Computed values

crystal & space group & case & functional & result & measured \\
\hline
Fe1 Ni1 O4 Zn1 & Imma, #74 & under biaxial strain of +1% in the (100) plane, other dimensions fixed & GGA-PBE & net magnetic moment 0.00 μB/atom & - \\
Ag3In4 & I4/mmm & - & LDA & lattice constant a 3.080 Å; lattice constant c 29.34 Å; density 9.343 g/cm³; mean distance to the nearest neighbour 2.960 Å; shortest distance from Ag to its first shell of neighbours 2.949 Å; longest distance from Ag to its first shell of neighbours 3.080 Å & - \\
Ge4 Pd3 Pt1 & Pm, #6 & - & PET-OMat-S (machine-learned potential) & volume 16.7 Å³/atom & - \\
As2 Ga6 P1 Sb3 & Pm, #6 & -0.75% [001] uniaxial strain & GGA-PBE & volume 26.1 Å³/atom & - \\
CuGaBr4 & C2/m & - & HSEsol & calculated smallest direct gap 1.761 eV & - \\
C1 N3 Nb1 Ta3 & Cm, #8 & P = 12 GPa & SCAN & density of states within about 0.2 eV of the Fermi level 0.276 states/eV per atom & - \\
periclase (magnesium oxide) & - & - & LDA & bulk modulus 175 GPa & bulk modulus 163 GPa (300 K, adiabatic) \\
Pb2 S1 Te1 & R-3m, #166 & +2% [11-20] uniaxial strain & HSE & calculated band gap 0.77 eV & - \\
Cd1 Mg2 Se4 Zn1 & P4/mmm, #123 & - & r²SCAN & volume 20.9 Å³/atom & - \\
double perovskite Ca2CoOsO6 & - & - & PBE+U & volume 11.8 Å³/atom & - \\
Ge1 O6 Si2 & C222, #21 & (001) in-plane biaxial strain of -0.5% & PET-OMat-S (machine-learned potential) & volume 14.8 Å³/atom & - \\
Ag2 C1 Mg2 O1 & R3m, #160 & (0001) in-plane biaxial strain of +0.8% & GGA-PBEsol & density of states within about 0.2 eV of the Fermi level 0.309 states/eV per atom; energy relative to the unstrained cell 0.727 meV/atom; mean in-plane stress, positive in tension 0.955 GPa & - \\